Relaxed structures from a DFT study of interstitial Li at the Ga core of the perfect 60° dislocation in GaAs (F-43m)

They can include metastable forms and reference structures, such as a clean host or a free molecule. Learned potentials proposed many of the starting structures, and made any amorphous part.

The defect in the dipole's cell (As288Ga288Li, net moment 1 μB), relaxed in r2SCAN:
577
Lattice="18.9511 -19.7375 -0.8986 22.6495 19.7375 0.508 0 0 16.0337" pbc="T T T"
As 24.813 -0.432 -0.23
As 23.014 -3.709 0.009
Ga 18.336 -2.88 -0.003
Ga 25.318 -2.868 0.01
Ga 23.18 -6.171 0.14
As 16.1 -3.754 0.086
As 20.653 -16.855 0.21
Ga 23.033 -16.021 0.207
As 23.192 -13.556 0.236
As 25.606 -10.275 0.23
Ga 20.928 -9.45 0.222
As 20.874 -6.991 0.162
As 27.953 -6.925 0.205
Ga 16.267 -6.194 0.224
As 30.322 -3.448 0.181
Ga 16.132 -16.024 0.273
As 16.277 -13.574 0.328
Ga 25.556 -12.765 0.252
Ga 18.583 -12.736 0.266
As 18.624 -10.282 0.267
Ga 27.952 -9.443 0.271
Ga 30.294 -6.002 0.28
Ga 14.069 -9.478 0.387
As 14.012 -7.057 0.391
Ga 11.645 -3.017 0.419
As 11.139 -0.643 0.388
As 11.785 -10.287 0.514
Ga 32.829 -2.767 0.518
Ga 9.475 -6.368 0.624
As 7.161 -7.046 0.729
As 9.472 -3.986 0.748
As 40.443 -0.439 0.671
Ga 35.945 0.465 0.708
As 33.467 -0.296 0.767
As 36.467 2.882 0.836
Ga 5.175 -2.853 0.879
Ga 1.217 0.448 1.049
Ga 32.125 3.984 1.021
Ga 34.441 7.046 0.965
As 5.715 -0.438 1.074
Ga 8.141 0.332 1.07
As 8.825 2.744 1.139
As 32.126 6.37 1.069
As 29.889 3.134 1.171
Ga 29.812 10.285 1.17
Ga 11.359 3.448 1.267
As 11.315 6 1.252
Ga 13.651 6.917 1.33
Ga 27.556 7.086 1.257
As 13.657 9.44 1.278
As 27.519 9.504 1.267
Ga 25.333 13.592 1.345
Ga 25.444 3.743 1.416
As 18.404 6.149 1.41
As 25.311 6.189 1.359
Ga 20.71 6.977 1.407
As 20.67 9.439 1.38
Ga 16.001 10.259 1.351
Ga 22.973 10.279 1.356
As 23.03 12.736 1.384
As 16.068 12.751 1.362
Ga 18.433 13.531 1.402
As 25.507 16.044 1.423
As 14.445 -0.545 1.546
As 16.251 2.832 1.464
As 23.209 2.86 1.507
Ga 18.553 3.683 1.493
As 18.654 15.995 1.485
Ga 21.022 16.86 1.471
As 21.359 -0.442 1.749
Ga 16.673 0.384 1.668
Ga 23.613 0.421 1.733
As 28.268 -0.358 1.77
As 19.519 -3.717 2.023
Ga 21.794 -2.881 1.984
Ga 30.259 0.904 2.01
As 26.602 -3.656 2.058
Ga 14.933 -2.93 2.073
Ga 28.945 -2.765 2.122
Ga 19.544 -16.017 2.223
Ga 22.043 -12.731 2.241
As 22.093 -10.267 2.228
Ga 24.424 -9.452 2.224
As 17.42 -7.013 2.228
As 24.388 -6.977 2.16
Ga 19.698 -6.17 2.158
Ga 26.714 -6.136 2.186
As 17.206 -16.878 2.261
As 19.712 -13.56 2.263
Ga 15.18 -12.726 2.348
As 29.118 -10.32 2.294
Ga 17.483 -9.458 2.276
As 31.474 -6.892 2.313
As 15.199 -10.293 2.376
Ga 12.871 -6.263 2.413
As 12.75 -3.851 2.402
Ga 10.638 -9.519 2.542
Ga 33.849 -6.129 2.458
As 34.015 -3.642 2.507
As 10.614 -7.121 2.601
Ga 36.449 -2.866 2.571
As 36.988 -0.439 2.685
Ga 39.367 0.428 2.68
Ga 6.074 -6.204 2.758
Ga 8.463 -3.094 2.794
Ga 32.519 0.759 2.837
As 6.16 -3.773 2.858
Ga 35.461 3.789 2.87
As 35.538 6.212 2.946
As 2.281 -0.413 3.047
As 33.165 3.101 2.991
As 9.051 -0.727 3.097
Ga 4.659 0.44 3.077
As 5.21 2.867 3.107
Ga 7.658 3.622 3.138
Ga 30.989 7.124 3.099
Ga 28.756 3.919 3.194
As 7.761 6.113 3.162
As 28.71 6.325 3.245
Ga 10.14 6.889 3.235
As 30.963 9.524 3.152
As 12.668 2.703 3.309
Ga 12.487 10.314 3.262
Ga 26.391 10.313 3.287
As 26.425 12.747 3.333
Ga 13.146 0.233 3.429
As 26.596 2.916 3.426
Ga 14.988 3.633 3.425
As 14.878 6.119 3.357
As 21.881 6.158 3.416
Ga 17.205 6.96 3.4
Ga 24.159 7.007 3.366
As 17.18 9.438 3.365
As 24.112 9.457 3.353
Ga 19.51 10.253 3.385
As 19.577 12.718 3.406
Ga 21.904 13.561 3.398
Ga 24.443 16.893 3.444
As 19.764 2.856 3.522
Ga 22.037 3.702 3.495
As 22.109 16.02 3.468
As 17.896 -0.447 3.719
Ga 20.155 0.409 3.712
Ga 27.042 0.498 3.725
As 24.818 -0.43 3.778
As 23.014 -3.708 4.017
Ga 18.335 -2.88 4.006
Ga 25.318 -2.867 4.018
Ga 23.18 -6.171 4.148
As 16.1 -3.754 4.095
As 20.651 -16.856 4.218
Ga 23.031 -16.022 4.215
As 23.192 -13.556 4.244
As 25.607 -10.274 4.238
Ga 20.928 -9.451 4.23
As 20.874 -6.991 4.17
As 27.956 -6.921 4.214
Ga 16.267 -6.194 4.232
As 30.337 -3.437 4.191
Ga 16.127 -16.03 4.279
As 16.277 -13.577 4.336
Ga 25.556 -12.765 4.26
Ga 18.581 -12.737 4.275
As 18.624 -10.283 4.275
Ga 27.953 -9.44 4.279
Ga 30.296 -5.991 4.286
Ga 14.068 -9.478 4.396
As 14.012 -7.057 4.4
Ga 11.646 -3.017 4.427
As 11.139 -0.643 4.398
As 11.785 -10.287 4.523
Ga 32.868 -2.739 4.504
Ga 9.475 -6.368 4.633
As 7.161 -7.045 4.738
As 40.44 -0.436 4.67
As 33.518 -0.32 4.742
Ga 35.924 0.448 4.695
As 9.472 -3.986 4.756
As 36.467 2.869 4.848
Ga 5.174 -2.853 4.888
Ga 32.127 3.98 5.032
Ga 34.441 7.045 4.973
As 5.715 -0.438 5.083
Ga 8.14 0.333 5.079
Ga 1.21 0.447 5.056
As 8.825 2.744 5.147
As 32.127 6.368 5.078
As 29.893 3.122 5.179
Ga 29.811 10.286 5.178
Ga 11.359 3.449 5.276
As 11.315 6 5.26
Ga 13.651 6.919 5.338
Ga 27.555 7.087 5.264
As 13.657 9.441 5.286
As 27.519 9.505 5.275
Ga 25.443 3.743 5.423
As 18.404 6.149 5.418
As 25.311 6.189 5.367
Ga 20.71 6.978 5.416
As 20.67 9.439 5.389
Ga 16 10.266 5.359
Ga 22.973 10.28 5.364
As 23.029 12.737 5.393
As 16.063 12.756 5.364
Ga 18.423 13.552 5.406
Ga 25.332 13.593 5.354
As 25.508 16.044 5.433
As 16.251 2.832 5.472
As 23.208 2.86 5.514
Ga 18.553 3.683 5.501
As 18.625 16.017 5.464
Ga 20.999 16.866 5.475
As 14.445 -0.545 5.554
Ga 16.673 0.384 5.676
Ga 23.613 0.42 5.738
As 21.359 -0.442 5.756
As 28.273 -0.353 5.781
As 19.519 -3.717 6.031
Ga 21.793 -2.881 5.991
As 26.603 -3.655 6.066
Ga 14.933 -2.93 6.081
Ga 28.947 -2.762 6.124
Ga 30.273 0.897 6.052
Ga 19.542 -16.018 6.23
Ga 22.042 -12.731 6.249
As 22.093 -10.267 6.236
Ga 24.424 -9.452 6.232
As 17.42 -7.013 6.236
As 24.388 -6.977 6.168
Ga 19.698 -6.171 6.167
Ga 26.714 -6.134 6.193
As 17.206 -16.88 6.266
As 19.712 -13.561 6.27
As 29.118 -10.319 6.302
Ga 17.483 -9.458 6.284
As 31.475 -6.888 6.318
Ga 15.18 -12.727 6.355
As 15.199 -10.294 6.384
Ga 12.871 -6.263 6.422
As 12.75 -3.851 6.41
Ga 33.851 -6.124 6.461
As 34.018 -3.64 6.51
Ga 10.639 -9.519 6.551
As 10.614 -7.121 6.609
Ga 36.453 -2.865 6.574
As 36.99 -0.436 6.681
Ga 39.365 0.424 6.681
Ga 6.074 -6.204 6.767
Ga 8.464 -3.094 6.803
Ga 32.565 0.726 6.784
As 6.162 -3.773 6.866
Ga 35.458 3.788 6.872
As 33.167 3.084 6.995
As 35.539 6.211 6.954
As 9.051 -0.727 7.106
As 2.279 -0.412 7.054
Ga 4.657 0.44 7.085
As 5.209 2.867 7.115
Ga 7.657 3.622 7.146
Ga 30.988 7.125 7.105
Ga 28.755 3.919 7.193
As 7.761 6.113 7.17
Ga 10.14 6.89 7.243
As 30.963 9.525 7.16
As 12.669 2.704 7.318
As 28.709 6.326 7.251
Ga 12.487 10.318 7.269
Ga 26.391 10.313 7.295
As 26.425 12.747 7.341
Ga 13.147 0.234 7.437
As 26.595 2.917 7.433
Ga 14.988 3.634 7.434
As 14.878 6.12 7.365
As 21.881 6.157 7.424
Ga 17.205 6.963 7.408
Ga 24.159 7.007 7.374
As 17.179 9.441 7.371
As 24.112 9.457 7.36
Ga 19.508 10.26 7.391
As 19.572 12.727 7.407
Ga 21.901 13.564 7.405
As 19.764 2.856 7.53
Ga 22.037 3.701 7.503
As 22.099 16.023 7.469
Ga 24.435 16.894 7.45
As 17.896 -0.447 7.727
Ga 20.155 0.409 7.719
Ga 27.036 0.498 7.728
As 24.814 -0.431 7.785
As 23.013 -3.709 8.025
Ga 18.335 -2.88 8.014
Ga 25.317 -2.867 8.024
As 16.1 -3.755 8.103
As 20.651 -16.856 8.225
Ga 23.031 -16.022 8.223
As 25.607 -10.274 8.247
Ga 20.928 -9.451 8.238
As 20.873 -6.991 8.179
As 27.956 -6.921 8.221
Ga 16.267 -6.194 8.24
Ga 23.18 -6.171 8.156
As 30.337 -3.435 8.197
Ga 16.127 -16.03 8.282
As 16.277 -13.578 8.343
As 23.192 -13.556 8.252
Ga 25.556 -12.764 8.269
Ga 18.582 -12.737 8.282
As 18.624 -10.283 8.283
Ga 27.953 -9.439 8.287
Ga 30.296 -5.99 8.29
Ga 14.068 -9.478 8.404
As 14.012 -7.057 8.408
Ga 11.646 -3.017 8.436
As 11.139 -0.643 8.405
As 11.785 -10.288 8.531
Ga 32.871 -2.741 8.504
Ga 9.475 -6.368 8.641
As 7.161 -7.045 8.747
As 40.439 -0.436 8.676
As 33.531 -0.323 8.732
Ga 35.932 0.445 8.69
As 9.472 -3.986 8.765
Ga 5.174 -2.853 8.895
As 36.468 2.868 8.852
Ga 32.128 3.978 9.027
Ga 34.442 7.044 8.98
As 5.715 -0.438 9.091
Ga 8.14 0.332 9.087
Ga 1.209 0.447 9.063
As 32.127 6.366 9.083
As 8.825 2.744 9.155
As 29.888 3.133 9.183
Ga 29.812 10.286 9.187
Ga 11.359 3.449 9.284
As 11.316 6 9.268
Ga 13.651 6.92 9.346
Ga 27.555 7.087 9.27
As 13.657 9.442 9.293
As 27.519 9.505 9.283
Ga 25.442 3.744 9.431
As 18.404 6.149 9.426
As 25.31 6.19 9.375
Ga 20.71 6.977 9.422
As 20.67 9.439 9.393
Ga 16 10.267 9.366
Ga 22.973 10.28 9.371
As 23.029 12.737 9.398
As 16.063 12.757 9.37
Ga 18.423 13.552 9.413
Ga 25.332 13.593 9.361
As 25.507 16.044 9.437
As 16.252 2.832 9.48
As 23.207 2.86 9.523
Ga 18.553 3.683 9.509
As 18.625 16.017 9.47
Ga 20.999 16.866 9.482
As 14.445 -0.545 9.563
Ga 16.674 0.384 9.684
Ga 23.611 0.421 9.746
As 21.357 -0.442 9.764
As 28.259 -0.357 9.787
As 19.518 -3.717 10.04
Ga 21.793 -2.881 9.999
Ga 30.249 0.903 10.034
As 26.6 -3.656 10.073
Ga 14.933 -2.93 10.09
Ga 28.943 -2.764 10.126
Ga 19.544 -16.017 10.237
As 22.093 -10.267 10.245
Ga 24.424 -9.452 10.241
As 17.42 -7.013 10.244
As 24.388 -6.977 10.176
Ga 19.698 -6.171 10.175
Ga 26.714 -6.136 10.2
As 17.207 -16.878 10.273
As 19.712 -13.56 10.278
Ga 22.042 -12.731 10.257
As 29.118 -10.319 10.31
Ga 17.483 -9.458 10.292
As 31.474 -6.89 10.325
Ga 15.18 -12.727 10.361
As 15.199 -10.293 10.392
Ga 12.871 -6.263 10.43
As 12.75 -3.851 10.419
Ga 33.849 -6.126 10.466
As 34.016 -3.641 10.516
Ga 10.638 -9.519 10.558
As 10.614 -7.121 10.618
Ga 36.448 -2.865 10.575
As 36.992 -0.44 10.683
Ga 39.368 0.428 10.685
Ga 32.549 0.758 10.722
Ga 6.074 -6.204 10.775
Ga 8.463 -3.093 10.811
As 6.16 -3.773 10.874
Ga 35.462 3.788 10.874
As 33.167 3.096 11.001
As 35.539 6.21 10.962
As 9.051 -0.727 11.113
As 2.281 -0.412 11.061
Ga 4.659 0.44 11.093
As 5.21 2.867 11.123
Ga 30.989 7.122 11.111
Ga 7.658 3.622 11.155
Ga 28.751 3.922 11.201
As 7.762 6.113 11.178
As 30.963 9.523 11.168
As 12.669 2.703 11.326
As 28.708 6.328 11.259
Ga 10.141 6.889 11.251
Ga 12.487 10.316 11.276
Ga 26.391 10.312 11.303
As 26.425 12.747 11.349
Ga 13.147 0.233 11.445
As 26.593 2.917 11.441
Ga 14.988 3.633 11.442
As 14.878 6.119 11.373
As 21.881 6.158 11.432
Ga 17.205 6.961 11.416
Ga 24.159 7.007 11.383
As 17.18 9.439 11.378
As 24.112 9.457 11.368
Ga 19.51 10.253 11.397
As 19.577 12.718 11.408
Ga 21.904 13.561 11.412
As 19.764 2.856 11.538
Ga 22.037 3.702 11.512
As 22.109 16.021 11.471
Ga 24.442 16.893 11.456
As 17.896 -0.447 11.736
Ga 20.155 0.409 11.728
Ga 27.03 0.498 11.737
As 24.81 -0.432 11.793
As 23.013 -3.709 12.034
Ga 18.335 -2.881 12.022
Ga 25.316 -2.868 12.033
As 16.1 -3.755 12.112
As 20.653 -16.854 12.233
Ga 23.034 -16.021 12.231
Ga 20.928 -9.451 12.247
As 20.873 -6.991 12.187
As 27.955 -6.923 12.23
Ga 16.267 -6.194 12.249
Ga 23.18 -6.172 12.164
As 30.328 -3.442 12.202
Ga 16.13 -16.026 12.287
As 23.192 -13.555 12.26
Ga 25.556 -12.765 12.277
Ga 18.582 -12.736 12.29
As 18.624 -10.283 12.292
As 25.607 -10.275 12.255
Ga 27.952 -9.441 12.295
Ga 30.295 -5.996 12.297
As 16.277 -13.575 12.352
Ga 14.068 -9.479 12.412
As 14.011 -7.058 12.417
Ga 11.645 -3.017 12.444
As 11.139 -0.643 12.413
As 11.784 -10.288 12.539
Ga 32.851 -2.744 12.499
Ga 9.475 -6.368 12.649
As 40.444 -0.437 12.678
As 33.468 -0.279 12.707
Ga 35.941 0.46 12.679
As 7.161 -7.045 12.754
As 9.472 -3.986 12.773
Ga 5.174 -2.853 12.904
As 36.467 2.875 12.864
Ga 32.125 3.976 13.039
Ga 34.44 7.045 12.987
As 5.715 -0.438 13.099
Ga 8.14 0.332 13.095
Ga 1.217 0.449 13.071
As 32.126 6.365 13.091
As 8.825 2.744 13.164
As 29.885 3.136 13.191
Ga 29.812 10.285 13.194
Ga 11.359 3.448 13.292
As 11.315 6 13.276
Ga 27.555 7.087 13.28
As 13.656 9.44 13.301
As 27.518 9.505 13.292
Ga 25.443 3.743 13.441
As 18.404 6.149 13.434
As 25.31 6.189 13.384
Ga 13.651 6.918 13.354
Ga 20.71 6.977 13.431
As 20.67 9.439 13.403
Ga 16.001 10.26 13.374
Ga 22.973 10.279 13.38
As 23.03 12.737 13.407
As 16.068 12.752 13.371
Ga 18.433 13.53 13.417
Ga 25.333 13.592 13.37
As 18.655 15.994 13.446
As 25.507 16.044 13.447
As 16.252 2.832 13.489
As 23.208 2.86 13.532
Ga 18.554 3.683 13.518
Ga 21.022 16.861 13.487
As 14.445 -0.545 13.571
Ga 16.674 0.384 13.693
As 21.358 -0.442 13.774
As 28.255 -0.362 13.792
Ga 23.611 0.421 13.757
As 19.519 -3.717 14.049
Ga 21.793 -2.882 14.009
Ga 30.236 0.906 14.034
As 26.599 -3.658 14.082
Ga 14.933 -2.93 14.098
Ga 28.941 -2.767 14.134
Ga 19.553 -16.012 14.247
Ga 24.424 -9.452 14.249
As 24.388 -6.977 14.185
Ga 19.698 -6.171 14.183
Ga 26.713 -6.137 14.209
As 17.21 -16.861 14.283
As 19.713 -13.556 14.287
Ga 22.044 -12.73 14.266
As 22.094 -10.266 14.253
As 29.118 -10.32 14.319
Ga 17.483 -9.459 14.301
As 17.42 -7.013 14.253
As 31.47 -6.893 14.335
Ga 15.179 -12.727 14.371
As 15.198 -10.294 14.401
Ga 12.871 -6.263 14.439
As 12.75 -3.851 14.427
Ga 33.854 -6.173 14.48
As 34.016 -3.664 14.526
Ga 10.638 -9.519 14.567
As 10.614 -7.121 14.626
Ga 36.561 -2.947 14.585
Li 34.565 -1.143 14.743
As 37.018 -0.451 14.696
Ga 39.428 0.446 14.7
Ga 6.074 -6.204 14.783
Ga 8.463 -3.094 14.819
Ga 32.498 0.767 14.815
As 6.16 -3.774 14.883
Ga 35.456 3.79 14.886
As 33.161 3.099 15.016
As 35.537 6.212 14.97
As 9.051 -0.727 15.122
As 2.281 -0.412 15.071
Ga 4.66 0.441 15.102
As 5.21 2.867 15.132
Ga 30.989 7.123 15.121
Ga 7.658 3.622 15.163
Ga 28.753 3.921 15.215
As 7.761 6.113 15.187
As 30.963 9.523 15.176
As 12.669 2.703 15.335
As 28.709 6.327 15.269
Ga 10.141 6.888 15.26
Ga 12.488 10.311 15.286
Ga 26.391 10.312 15.312
As 14.878 6.119 15.382
As 21.881 6.158 15.441
Ga 17.205 6.96 15.425
Ga 24.159 7.007 15.392
As 17.18 9.438 15.388
As 24.112 9.456 15.377
Ga 19.51 10.253 15.408
As 19.578 12.719 15.424
As 26.425 12.747 15.358
Ga 21.906 13.559 15.422
Ga 13.147 0.233 15.454
As 19.764 2.856 15.547
As 26.595 2.915 15.451
Ga 14.988 3.632 15.45
Ga 22.038 3.701 15.521
As 22.108 16.019 15.486
Ga 24.443 16.893 15.467
As 17.896 -0.447 15.744
Ga 20.155 0.409 15.738
Ga 27.035 0.496 15.75
